Computed values

We ran ωB97X-D3(BJ) on the gas-phase protolysis Rh(CH2CHCH2)3 + CH3CH(CH3)OH → Rh(CH3CH(CH3)O)(CH2CHCH2)2 + CH3CHCH2 and found that its r(Rh–O) for the bond formed in the first product is 1.99 Å, its MBO of the newly formed Rh–O bond in product 1 is 0.61, its q_Rh (Hirshfeld, product 1) is 0.44 e, its length of the new hydrogen–carbon bond in the second reaction product is 1.10 Å and its Mayer bond index for the H-C bond formed in the second product is 0.96. When gaseous RhOBr2⁻ (triplet, anion of: dibromooxorhodium) is calculated with ωB97X-D3(BJ), the Rh–O distance is 1.676 Å, the center-to-ligand Rh-Br separation is 2.456 Å, the bond angle ∠(Br–Rh–Br) is 146 degrees and the angle subtended at Rh by Br and O is 107 degrees.